First-principles data

* Ba2ZrTiO6 (Fm-3m): r2SCAN with HSE06 band edges (remark: only lower bounds) p-type doping limit above the VBM 0.87 eV, n-type doping limit below the CBM -0.52 eV
* monoclinic Hf₂US₆ (C2/m): r2SCAN+rVV10 atomic volume 24 A^3/atom
* monoclinic MgCaCl₄ (P2/m): r2SCAN+rVV10 exfoliation energy per unit area 10.1 meV/Å^2, exfoliation energy per atom 43 meV per atom, exfoliation energy relative to a lower-energy bulk stacking 10.7 meV/Å^2, monolayer ionization potential 8.62 eV, single-layer electron affinity 2.38 eV
* orthorhombic CoFe₃(011) (Immm), outermost layer a half layer of Fe, subsurface Fe and Co: r²SCAN outward shift δz of outer Fe atoms with respect to mid-slab -0.12 Å